HSE06 predicts that a Nb atom occupying a Zr lattice site paired with a Ga atom occupying a Zr lattice site in baddeleyite (ZrO$_2$) (charge -1, spin 1/2, about C1 symmetry, nucleus: O with 1 Nb at 2.00 Å and 2 Zr at 2.10 to 2.14 Å, 2.0 Å from the atom with the most spin) has an isotropic part of the ¹⁷O hyperfine tensor of 4.05 MHz, a ¹⁷O anisotropic HFCC A$_{aniso}$ (A∥ = A$_{iso}$ + 2A_aniso) of -3.57 MHz, a spin density integrated over the atom's Voronoi cell of 0.024 electrons, a s contribution to the site's PAW-sphere spin magnetisation of -0.001 electrons and a site-projected net spin of p character (PAW sphere) of -0.001 electrons.
r2SCAN predicts that ZnO:Li,Ga (25 and 25 cat%, respectively), layered hexagonal structure with the layers fixed flat (stress-free, one quasi-random Zn24Li12Ga12O48 cell) (remark: not checked against measurements) has a unit-cell dimension a of 3.406 angstrom and a c-axis lattice parameter of 4.326 angstrom.
r2SCAN predicts that an O atom (bonded to 2 In and 1 Ga; 2.69 Å from the defect) at an O vacancy holding one H (charge -1; as H on metal; the missing O was bonded to 2 In and 1 Ga; nearest metals Ga at 1.9 Å, In at 2.3 Å, In at 2.5 Å, In at 3.6 Å and Ga at 3.7 Å) in a-InGaO (In:Ga = 1:1) (remark: such values missed their lab check; a learned potential made the glass; it may ionize in a larger cell; metals trap two of the electrons, and in HSE06 such forms are almost never as stable as charge +1) has a ¹⁷O NMR quadrupolar coupling parameter C_Q of 6.06 MHz and an asymmetry parameter η of the electric field gradient tensor of 0.34.
RPBE//r²SCAN+rVV10 gives the etch reaction PbF2(s) + C2H6(g) → PbF(C2H5)(g) + HF(g) of PbF$_2$ (bulk) [Fm-3m] (remark: only r2SCAN+rVV10 has a lab check's verdict) an energy change of the overall reaction per etched atom of 3.07 eV.
LAK + defect scattering theory gives a Ca-site vacancy paired with interstitial O in Al$_4$Ca [I4/mmm] (remark: not checked against measurements) an average residual resistivity per at.% over crystal directions, dilute limit of 40.9 μΩ cm per at.%.
r²SCAN on HSE06 geometries gives Ge on C's site next to Mg on C's site in C [Fd-3m] (charge +1, spin 1/2, about Cs symmetry, nucleus: C with 3 C at 1.51 to 1.53 Å and 1 Ge at 1.85 Å, 4.26 Å from the atom with the most spin) a spin density integrated over the atom's Voronoi cell of 0.085 electrons.
transition-state theory with Eckart tunneling on PBE0-D3(BJ)//ωB97X-D3(BJ) predicts that the gas-phase ligand exchange NbH3Cp2 + Al(CH3)3 → NbH3(CH3)Cp + Al(CH3)2Cp (remark: not checked against measurements; one step's saddle wasn't found in DFT) has a log10 of the bimolecular rate constant in cm³/(molecule·s) at 100 °C (high-pressure limit) of -37.5, a log10 of the bimolecular rate constant in cm³/(molecule·s) at 200 °C (high-pressure limit) of -31.6, a log10 of the bimolecular rate constant in cm³/(molecule·s) at 300 °C (high-pressure limit) of -28.6 and a log10 of the bimolecular rate constant in cm³/(molecule·s) at 400 °C (high-pressure limit) of -26.6.
r²SCAN ΔSCF on r²SCAN+rVV10 geometries gives a surface O atom (bonded to Zn, and to C of the adsorbate; accepting an H bond from O; 0.6 Å above the adsorbate-free surface's top heavy atom) beside intact adsorbed hexafluoroacetylacetone (enol) on hydroxylated wurtzite ZnO(0001), with 5.6 bridging OH per nm² (coverage 0.92 per nm²) (remark: its lab check passed, but had no case like this; the slab has an unscreened polarization field; a bond of the surface opens) an O 1s core-level shift from the substrate line (final-state part only) of 1.06 eV.
DD-PBE0 on HSE06 geometries gives a Zn atom occupying an Al lattice site paired with a F atom occupying an O lattice site in α-Al$_2$O$_3$ (charge -1, spin 1/2, about C1 symmetry, nucleus: O with 4 Al at 1.86 to 1.98 Å, 3.17 Å from the atom with the most spin) (remark: this charge is never the stable one) an isotropic part of the ¹⁷O hyperfine tensor of -100 MHz, a ¹⁷O anisotropic HFCC A$_{aniso}$ (A∥ = A$_{iso}$ + 2A_aniso) of -5.99 MHz, an eQV_zz/h at the ¹⁷O nucleus of 2.28 MHz and a spin density integrated over the atom's Voronoi cell of 0.073 electrons.
optB88-vdW//rev-vdW-DF2 predicts that atomic I adsorbed on Si-terminated PtSi(011) (axes b < a < c) precovered with 6.3 I per nm² (1.58 nm² cell) (remark: the same calculation in rev-vdW-DF2 missed its lab check on clean surfaces; the surface itself rearranges) has an E$_{ad}$ (negative = bound) of -1.40 eV and a weakening of adsorption relative to the clean surface (positive if weaker) of 1.33 eV.
ωB97M-V//ωB97X-D3(BJ) predicts that the prereaction complex for the ligand exchange HfI$_4$(g) + In(CH$_3$)$_3$(g) → Hf(CH$_3$)I$_3$(g) + In(CH$_3$)$_2$I(g) (singlet) (remark: not checked against measurements) has a relative enthalpy ΔH at 298 K (isolated reactants taken as zero) of -37.6 kJ mol⁻¹.
transition-state theory with Eckart tunneling on PBE0-D3(BJ)//ωB97X-D3(BJ) predicts that the gas-phase insertion MoHCp(CO)3 + SiH2 → Mo(SiH3)Cp(CO)3 (remark: the same calculation in ωB97M-V missed its lab check on rates; a lower saddle may exist; one step's saddle wasn't found in DFT; overstated, as the saddle lies below the reactants; may be far slower at low pressure) has a log10 of the bimolecular rate constant in cm³/(molecule·s) at 100 °C (high-pressure limit) of -9.4, a log10 of the bimolecular rate constant in cm³/(molecule·s) at 200 °C (high-pressure limit) of -9.3, a log10 of the bimolecular rate constant in cm³/(molecule·s) at 300 °C (high-pressure limit) of -9.3 and a log10 of the bimolecular rate constant in cm³/(molecule·s) at 400 °C (high-pressure limit) of -9.2.
r2SCAN predicts that an O atom (bonded to 1 In and 2 Ga; 3.10 Å from the defect) at an O vacancy with one H 3.3 Å away (charge -1; as H on metal; the missing O was bonded to 2 Ga and 1 Zn; the metals nearest to the vacant site are In at 1.5 Å, Ga at 1.8 Å, Zn at 2.1 Å, In at 3.2 Å and Ga at 3.3 Å) in In-Ga-Zn oxide (amorphous, 1:2:1 metal atomic ratio) (remark: such values missed their lab check; a learned potential made the glass; metals trap two of the electrons, and in HSE06 such forms are almost never as stable as charge +1) has a ¹⁷O NMR quadrupolar coupling parameter C_Q of 4.45 MHz and an asymmetry parameter η of the electric field gradient tensor of 0.37.
DD-r²SCAN gives As on Ge's site next to As on Ge's site in diamond-cubic Ge [Fd-3m] (in its lowest form at each charge) a lowest eigenvalue of the elastic dipole tensor in charge state 0 (positive for lattice expansion) of 0.4 eV, a second-largest principal component of the elastic dipole tensor for charge state 0 (positive if the defect expands the lattice) of 0.4 eV and a maximum eigenvalue of the elastic dipole tensor P$_{ij}$ for q = 0 (positive = expansive) of 7.6 eV.
ωB97M-V/SMD//B3LYP-D4 predicts that the aqueous cleavage of the Si-H bond of SiF3-H by F⁻ with NH4⁺ (3 further explicit waters, etchant at 1 mol/L, its parts already together, associative path) (remark: this method missed its lab check) has a free energy of activation ΔG$_{act}$ (25 °C, max. rise from reactants or any prior minimum) of 67.7 kJ mol⁻¹ and a log10(k$_{Eyring}$/s⁻¹) per bond at 25 °C with 1 mol/L pre-associated etchant of 0.9.
PBEsol on HSE06 geometries predicts that interstitial O paired with a Sn atom occupying a Ga lattice site in beta-Ga$_2$O$_3$ (charge 0, spin 1/2, on the Ga site with 6 O at a mean 2.00 Å, about C1 symmetry, nucleus: Ga with 5 O at 1.86 to 2.01 Å, 2.01 Å from the atom with the most spin) (remark: this charge is never the stable one) has a C$_Q$(⁶⁹Ga) of 19.3 MHz and a spin density integrated over the atom's Voronoi cell of -0.007 electrons.
DD-PBE0 predicts that fluorine substituting for oxygen in amorphous indium zinc oxide with In:Zn = 1:1 (at an O site originally bonded to Zn at 1.93 Å, Zn at 1.95 Å, In at 2.05 Å, Zn at 2.18 Å) (remark: a learned potential made the glass; not checked against measurements; one site in one model) has a Fermi level, counted upwards from the conduction band minimum, at which the ion takes two electrons and parts into a neutral O vacancy and a distant ion (charge +1) of 0.19 eV.
r²SCAN+rVV10//rev-vdW-DF2 gives N2H4 adsorbed on Mo(110) precovered with 1.8 CH2CHCHCH2 per nm² (1.12 nm² cell) (remark: the same calculation in rev-vdW-DF2 missed its lab check on clean surfaces; the layer has a lower arrangement that the search missed) an E$_{ad}$ (negative = bound) of -1.50 eV and a weakening of adsorption relative to the clean surface (positive if weaker) of 0.38 eV.
DD-PBE0 on HSE06 geometries gives a Sc atom occupying an Al lattice site paired with a B atom occupying an Al lattice site in AlN (charge +1, spin 1/2, about Cs symmetry, nucleus: N with 3 Al at 1.89 to 1.93 Å, with the most spin) a ¹⁴N Fermi contact hyperfine constant of 24.7 MHz, a nitrogen-14 anisotropic hyperfine parameter (A∥ − a)/2 of 36.8 MHz, a ¹⁴N NQCC of 5.69 MHz and a spin density integrated over the atom's Voronoi cell of 0.813 electrons.
HSE06-D3(BJ)//r²SCAN+rVV10 gives the reaction O-H* + SiH3Me → O-SiH2Me* + H2 (first ligand exchange) on (101)-oriented alpha-cristobalite SiO$_2$ with a silanol number of 4.9 OH/nm2 (all single silanols) (1.63 nm² cell) a calculated E$_{gap}$ (thin slab, incl. surface states, before reaction) of 7.75 eV, a highest occupied orbital energy E$_{HOMO}$ of the unreacted slab (vacuum level at zero) of -9.19 eV, an E$_{LUMO}$ − E$_{vac}$ of the slab before reaction of -1.44 eV, a calculated thin-slab E$_g$ at the TS including surface states of 6.06 eV, a calculated thin-slab band gap including surface states after the reaction and removal of any gaseous product of 7.43 eV and an E$_{HOMO}$ − E$_{vac}$ of the slab after the reaction step with any gaseous product removed of -8.59 eV.
r2SCAN gives the 11 non-hydroxyl O atoms (those within 4 Å of the defect) at interstitial H (charge -1; as a hydroxyl; nearest metals In at 2.6 Å, In at 2.8 Å, In at 2.8 Å, In at 2.8 Å and Ga at 2.8 Å) in a-InGaO (In:Ga = 2:1) (remark: not checked against measurements; a learned potential made the glass; metals trap two of the electrons, and in HSE06 such forms are almost never as stable as charge +1; includes a lasting rearrangement of the glass; without the cell's charged background, about 0.2 eV higher per unit of positive charge) a mean O 1s ΔBE (initial state, same atoms, defective minus defect-free) of -0.04 eV.
LAK on r²SCAN geometries predicts that an In atom (neighbours O at 2.18, 2.22, 2.22, 2.25 and 2.44 Å; H at 1.79 Å; nearest metal Zn at 3.00 Å; 1.79 Å from the defect) at an O vacancy holding one H (charge -1; as H on metal; the missing O was bonded to 3 In; nearest metals In at 2.1 Å, In at 2.6 Å, In at 2.6 Å, Ga at 2.6 Å and Ga at 3.1 Å) in In-Ga-Zn oxide (amorphous, 2:1:3 metal atomic ratio) (remark: such values missed their lab check, which had only other elements; a learned potential made the glass; the structure isn't a minimum in HSE06; it may ionize in a larger cell; metals trap two of the electrons, and in HSE06 such forms are almost never as stable as charge +1) has a ¹¹⁵In quadrupole coupling C_Q (eQV_zz/h) of -307 MHz and an asymmetry parameter η of the electric field gradient tensor of 0.53.
r²SCAN-D4//ωB97X-D3(BJ) predicts that the gas-phase ligand exchange NiH(tmeda)Cl + AlH3 → NiH2(tmeda) + AlH2Cl (tmeda: tetramethylethylenediamine) (remark: not checked against measurements; a ground state's spin is unsure) has a Δ$_r$H(298 K) of -42.6 kJ mol⁻¹.
ωB97X-D3(BJ) gives the product complex for the gas-phase protonolysis reaction IrF$_6$ + PH$_3$ → Ir(PH$_2$)F$_5$ + HF (quartet) a H–F separation for the bond created by the reaction of 0.96 angstrom and a H-F MBO (bond formed on reaction) of 0.85.
G0W0@ωB97X-D3(BJ)//ωB97X-D3(BJ) predicts that gaseous Ge(OEt) (name: ethoxogermanium) (remark: not checked against measurements) has a binding energy of the occupied level numbered 13 from the HOMO, degenerate sets counted once of 24.1 eV and a binding energy of the occupied level numbered 14 from the HOMO, degenerate sets counted once of 30.6 eV.
ωB97M-V//r²SCAN+rVV10 predicts that the ligand transfer F* + Zn(C2H5)2 → C2H5* + ZnF(C2H5), which hands C2H5 to a top Al atom (originally bonded to 4 F and 2 O) on non-crystalline AlOF (1.39 nm² cell) (remark: not checked against measurements; one site of one small amorphous model; the ligand ends on another atom; the starting site has a lower form) has a ΔE$_r$ from isolated reactants to desorbed products of 1.14 eV and a product desorption energy of 1.25 eV.
HSE06 on r²SCAN geometries predicts that a Zn atom (bonded to 4 O; 3.34 Å from the defect) at an O vacancy (charge +2; the missing O was bonded to 1 Ga and 2 Zn; nearest metals Zn at 2.3 Å, Zn at 2.4 Å, Zn at 2.9 Å, Ga at 3.0 Å and Ga at 3.1 Å) in In-Ga-Zn oxide (amorphous, 1:3:6 metal atomic ratio) (remark: such values missed their lab check; a learned potential made the glass; includes a lasting rearrangement of the glass; the sign means little, as η is near 1) has a ⁶⁷Zn C_Q of -10.6 MHz.
HSE06 + one-dimensional multiphonon theory gives a C atom occupying a N lattice site in sinoite (Si$_2$N$_2$O) (net spin 0 μB at charge +1 and 1 μB at charge 0) (remark: a lower electronic state was found; such values missed their lab check badly, and real capture can be far faster) a hole-capture cross section of the 0 charge state at 300 K, direct multiphonon process of 2.8e-16 cm², a hole-capture cross section of the 0 charge state at 150 K, direct multiphonon process of 1.8e-16 cm², a hole-capture cross section of the 0 charge state at 450 K, direct multiphonon process of 4.5e-16 cm², a direct multiphonon hole capture coefficient at 300 K for the defect in charge state 0 of 2.2e-09 cm³/s and an E$_a$ of the hole-capture cross-section σ$_p$(T) around 300 K (initial charge state q = 0) of 0.03 eV.
HSE06 on r²SCAN geometries gives an O atom (bonded to 1 Ga and 2 Zn; 3.59 Å from the defect) at an O vacancy holding one H (charge -1; as H on metal; the missing O was bonded to 4 Zn; nearest metals Zn at 1.6 Å, Zn at 1.8 Å, Zn at 2.1 Å, Zn at 2.3 Å and Zn at 3.1 Å) in a-GaZnO (Ga:Zn = 1:5) (remark: such values missed their lab check; a learned potential made the glass; it may ionize in a larger cell; metals trap two of the electrons, and in HSE06 such forms are almost never as stable as charge +1) a ¹⁷O NMR quadrupolar coupling parameter C_Q of 5.14 MHz.
RPBE on r²SCAN geometries gives interstitial Os (Os$_{i}$) diffusion in W$_2$C [P$\bar{3}$1m] (remark: not checked against measurements) a migration energy in the (001) plane of 0.49 eV, a barrier to long-range 3D migration of 1.52 eV and a solution energy at the highest saddle point, relative to bulk Os of 6.50 eV.
binary-encounter-Bethe (BEB) theory on G0W0 levels//ωB97X-D3(BJ) predicts that gaseous Al(O2CH)3 (name: tris(formato)aluminium) (remark: not checked against measurements) has a σ$_{ion}$ (total, electron impact, 15 eV) of 1.01 Å², a σ$_{ion}$ (total, electron impact, 20 eV) of 3.85 Å², a σ$_{ion}$ (total, electron impact, 30 eV) of 9.12 Å², a σ$_{ion}$ (total, electron impact, 50 eV) of 14.5 Å², a σ$_{ion}$ (total, electron impact, 70 eV) of 16.3 Å² and a σ$_{ion}$ (total, electron impact, 100 eV) of 16.8 Å².
rev-vdW-DF2 on r²SCAN+rVV10 geometries gives the reaction Si-O + NH3 → Si-NH2 + H-O of one molecule with one Si-O bond in non-crystalline HfSiO$_4$ (at one 1.59 Å bond picked as typical, with the attacked Si bonded to 4 O, and the leaving O to 1 Si and 1 Hf at an angle of 157° to the bond) (remark: barely checked against measurements; a learned potential made the glass; other bonds change too; probably about 0.2 eV too low, to judge by coupled cluster on molecules; the search is unsure in glasses with a metal; includes the molecule's move from another atom, where it may react more easily; the attacked bond doesn't fully break; a higher saddle may lie on the way) an activation energy relative to the molecule's lowest-energy state next to the bond of 3.06 eV.